Computed values

antiperovskite Y₃InC by HSE06 with spin-orbit coupling → Δk_W of the Weyl points nearest E_F (HSE06) 0.00 Å⁻¹, common logarithm of the number of conduction electrons per cubic centimetre at room temperature at the HSE06 level 19.8